{"formula": "Ca-substituted wurtzite ZnO (4.17% cation-site substitution)", "case": "zero stress, one Zn₄₆Ca₂O₄₈ special quasirandom structure (SQS), single-domain", "xc": "DFT (PBEsol)", "remark": "not checked against measurements", "piezoelectric constant e33 [C/m²]": 1.29, "piezoelectric constant e31 [C/m²]": -0.63, "piezoelectric constant e15 [C/m²]": -0.48, "piezoelectric constant e31,f of a clamped film [C/m²]": -1.33}